{"formula": "ordered GaTe0.5Se0.5", "sg": "P-6m2", "xc": "vdW-DF2", "average volume per atom [Å³ per atom]": 31.5}
{"formula": "Cs2TeCl2Br4", "sg": "I4/mmm", "xc": "PBEsol", "average volume per atom [Å³ per atom]": 34.5}
{"formula": "Rh2TaB4", "sg": "Immm", "xc": "r²SCAN", "average volume per atom [Å³ per atom]": 9.5}
{"formula": "Cs2MgICl3", "sg": "Immm", "xc": "PBEsol+D3(BJ)", "average volume per atom [Å³ per atom]": 33.4}